formula & space group & functional & enthalpy of formation [eV/atom] \\
\hline
ZnAgPS4 & I-4, #82 & DFT-PBE & -0.4 \\
Ni3Mn3SbAs2 & P3m1, #156 & DFT-r2SCAN & -0.4 \\
double perovskite AgKCs2F6 & - & r2SCAN+rVV10 & -2.4 \\
GaLiH4 & P3_121, #152 & DFT-r2SCAN & -0.1 \\
Pd3Tl2Se2 & R-3m & DFT-PBE & -0.3 \\
Sn5Ba & P6/mmm, #191 & DFT-r2SCAN & -0.3 \\
Mo2RuSe4 & P1, #1 & DFT-r2SCAN & -0.6 \\
Co2GaAl4 & Cmcm & DFT-r2SCAN & -0.4 \\